{"compound": "Ca2AlGaO5", "space_group": "P1", "method": "MACE-MPA-0+D3(BJ) (machine-learned potential)", "shear modulus (Hill average) [GPa]": 72.72, "Young's modulus (Hill average) [GPa]": 186.2, "highest zone-centre vibration of the computed cell [cm⁻¹]": 791.6, "energy of mixing from Ca2Ga2O5 and Ca2Al2O5 in the Ima2 structure [meV/atom]": 1.609, "Poisson's ratio (Hill average)": 0.280, "longitudinal speed of sound in a polycrystal [km/s]": 7.708}
{"compound": "NiAs-type MgTe", "method": "MACE-MPA-0 (machine-learned potential)", "shear modulus (Hill average) [GPa]": 22.31, "Young's modulus (Hill average) [GPa]": 58.01, "elastic constant C11 [GPa]": 78.25, "elastic constant C12 [GPa]": 34.84, "elastic constant C13 [GPa]": 27.76, "elastic constant C33 [GPa]": 100.0}